{"compound": "monoclinic La₂YIn₃Te₆", "space_group": "C2/m, no. 12", "system": "(010) face, slab thickness = 13.3 Å", "method": "HSE06", "ionization energy [eV]": 3.9}
{"compound": "TlCdAsBr6", "space_group": "P312", "system": "(11-20) surface, 10.4 Å film", "method": "r2SCAN", "ionization energy [eV]": 6.9}